Simulation summary

PBE gives TiN-gated GaN with an 8-monolayer nitride barrier (layer sequence 7×Al, 1×Ga) and In in channel monolayer 2 at strain ε = −2.4% (remark: planes in order from the GaN) a ns of 18.7 10¹²/cm², an average ΦB of 1.93 eV, a lowest buckling distance among the nitride planes of 0.61 Å, a depth of the 2DEG of 3.80 Å and a sub-band splitting of 1.04 eV.
LDA gives NbN on nitride planes Al·Al·Al·Al·Al·Al·Al·Al·Al·Al·Al·Ga·Ga·Ga on GaN at −1% strain, In in channel plane 2 (remark: planes in order from the GaN) a ns of 31.4 10¹²/cm², an average ΦB of 1.81 eV, a lowest buckling distance among the nitride planes of 0.56 Å, a depth of the 2DEG of 3.41 Å and a sub-band splitting of 0.972 eV.
PBE gives −2.4%-strained GaN heterostructure with five AlN and then three GaN monolayers, a top layer of MoN and indium in plane 4 of the channel (remark: planes in order from the GaN) a ns of 15.0 10¹²/cm², an average ΦB of 1.54 eV, a lowest buckling distance among the nitride planes of 0.61 Å and a depth of the 2DEG of 8.24 Å.
LDA predicts that the −1%-strained AlN/GaN heterojunction with a 14 ML barrier, a top contact of TiC and In incorporated in channel plane 2 (remark: planes in order from the GaN) has a ns of 23.6 10¹²/cm², an average ΦB of 2.32 eV, a lowest buckling distance among the nitride planes of 0.56 Å, a depth of the 2DEG of 3.44 Å and a sub-band splitting of 0.953 eV.
PBE predicts that HfN on nitride planes Al·Al·Al·Al·Al·In·Al on GaN at +0% strain, In in channel plane 5 (remark: planes in order from the GaN) has a ns of 10.3 10¹²/cm², a lowest buckling distance among the nitride planes of 0.57 Å, a depth of the 2DEG of 10.2 Å and a sub-band splitting of 0.639 eV.
PBEsol gives Hf on nitride planes Al·Al·Al·Ga·Al·Al·Ga·Al·Al·Ga·Al·Al on GaN at −1% strain, In in channel plane 2 (remark: planes in order from the GaN) a ns of 21.7 10¹²/cm², an average ΦB of 1.25 eV, a lowest buckling distance among the nitride planes of 0.58 Å, a depth of the 2DEG of 3.58 Å and a sub-band splitting of 0.938 eV.
LDA predicts that NbC on nitride planes Al·Al·Al·Al·Al·Al·Al·Al·Al·Al·Al on GaN at −2.4% strain, In in channel plane 3 (remark: planes in order from the GaN) has a ns of 17.7 10¹²/cm², an average ΦB of 2.29 eV, a lowest buckling distance among the nitride planes of 0.59 Å, a depth of the 2DEG of 5.63 Å and a sub-band splitting of 1.21 eV.
LDA predicts that Sc on nitride planes Al·Al·Al·Ga·Al·Ga·Al·Ga·Al·Ga·Al·Ga·Al on GaN at +0% strain, In in channel plane 6 (remark: planes in order from the GaN) has a ns of 24.2 10¹²/cm², an average ΦB of 0.891 eV, a lowest buckling distance among the nitride planes of 0.54 Å, a depth of the 2DEG of 11.3 Å and a sub-band splitting of 0.662 eV.